| formula | space group | case | functional | result | lab value |
|---|---|---|---|---|---|
| GdCrO3 (gadolinium orthochromite) | No. 74 | - | r²SCAN+U | mass density 7.65 g/cm³ | GdCrO3 (perovskite, Pnma): density 7.662 g/cm³ (from unit-cell volume) |
| ZnAl2S4 (zinc aluminum sulfide) | No. 156 | - | DFT (r2SCAN) | mass density 2.98 g/cm³; energy relative to competing phases 119 meV atom⁻¹; E_coh 4.01 eV/atom | ZnAl2S4 (wurtzite, P63mc): density 2.727 g/cm³ (prepared at 1100 C, X-ray diffraction) |
| LiOH·H2O | Cm | - | r²SCAN+rVV10 | mass density 1.57 g/cm³; energy relative to competing phases 43 meV atom⁻¹; E_coh 3.73 eV/atom | LiOH(H2O) (monoclinic, C2/m): density 1.51 g/cm³ |
| TaNiIr2 | No. 123 | - | DFT (r2SCAN) | mass density 18.44 g/cm³; E_coh 7.30 eV/atom; density of states at the Fermi level 0.34 per eV per atom | - |
| Ti2Te3 | No. 164 | - | r²SCAN+rVV10 | mass density 5.93 g/cm³; energy relative to competing phases 140 meV atom⁻¹; E_coh 4.20 eV/atom; density of states at the Fermi level 0.74 per eV per atom | - |
| K2AgCuF6 | P4/mbm | - | DFT (r2SCAN) | mass density 4.16 g/cm³; energy relative to competing phases 16 meV atom⁻¹; E_coh 3.60 eV/atom; density of states at the Fermi level 0.16 per eV per atom | - |
| Ba3Sc4O9 | No. 148 | - | DFT (r2SCAN) | mass density 5.30 g/cm³; energy relative to competing phases -15 meV atom⁻¹; E_coh 6.51 eV/atom | - |
| LiMnPO4 | Cmcm | - | r²SCAN+U | mass density 3.56 g/cm³; energy relative to competing phases 17 meV atom⁻¹ | LiMnPO4 (lithiophilite, Pnma): density 3.34 g/cm³ |
| ScBC | No. 194 | - | r²SCAN+rVV10 | mass density 4.22 g/cm³; energy relative to competing phases 29 meV atom⁻¹; density of states at the Fermi level 0.11 per eV per atom | - |
| Zr2Ta6C7 | Fm-3m | - | DFT (r2SCAN) | mass density 12.29 g/cm³; energy relative to competing phases 50 meV atom⁻¹; E_coh 8.26 eV/atom; density of states at the Fermi level 0.30 per eV per atom | - |
| NH4WCl4 | C2 | - | r²SCAN+rVV10 | mass density 3.63 g/cm³; E_coh 3.59 eV/atom | - |
| Sb2O3 | Pnnm | - | r²SCAN+rVV10 | mass density 5.57 g/cm³; E_coh 4.25 eV/atom | Sb2O3 (phase not stated): cohesive energy 4.14 eV per atom (heats of formation); Sb2O3 (valentinite, Pccn): density 5.8 g/cm³ |
| NaOH·3H2O | P63 | - | r²SCAN+rVV10 | mass density 1.60 g/cm³; E_coh 3.57 eV/atom | - |
| CoIrGe2 | No. 11 | no spin | DFT (r2SCAN) | mass density 11.48 g/cm³; E_coh 5.09 eV/atom; density of states at the Fermi level 0.576 per eV per atom | - |
| Cs7NaSi8 | Pa-3 | - | DFT (r2SCAN) | mass density 3.14 g/cm³; energy relative to competing phases -12 meV atom⁻¹; E_coh 2.87 eV/atom | - |
| PdAu2Cl4 | P-1 | - | r²SCAN+rVV10 | mass density 6.57 g/cm³; energy relative to competing phases 24 meV atom⁻¹ | - |
| Cr3VO8 | No. 71 | - | r²SCAN+U | mass density 4.82 g/cm³; energy relative to competing phases 29 meV atom⁻¹; density of states at the Fermi level 0.19 per eV per atom | - |
| PbSnS2 | No. 26 | - | r²SCAN+rVV10 | mass density 6.42 g/cm³; energy relative to competing phases -2 meV atom⁻¹; E_coh 3.78 eV/atom | PbSnS2 (teallite, Pnma): density 6.567 g/cm³ (calculated from X-ray cell) |
| NaGdF4 (sodium gadolinium tetrafluoride) | No. 143 | - | DFT (r2SCAN) | mass density 5.68 g/cm³; energy relative to competing phases -33 meV atom⁻¹; E_coh 5.39 eV/atom | - |
| Cs2GeIF5 | No. 174 | - | DFT (r2SCAN) | mass density 3.72 g/cm³; energy relative to competing phases 72 meV atom⁻¹; E_coh 3.81 eV/atom | - |
| Cs2Na2TiTe4 | No. 21 | - | r²SCAN+rVV10 | mass density 3.88 g/cm³; energy relative to competing phases 13 meV atom⁻¹; E_coh 3.21 eV/atom | - |
| LiMn2CuAs2 | No. 93 | - | DFT (r2SCAN) | mass density 5.38 g/cm³; E_coh 3.37 eV/atom | - |
| K3Ag(PO4)2 | No. 12 | - | DFT (r2SCAN) | mass density 3.46 g/cm³; energy relative to competing phases 63 meV atom⁻¹; E_coh 4.48 eV/atom | - |
| USiB | Pnma | - | DFT (r2SCAN) | mass density 10.26 g/cm³; energy relative to competing phases 155 meV atom⁻¹; E_coh 5.79 eV/atom; density of states at the Fermi level 0.73 per eV per atom | - |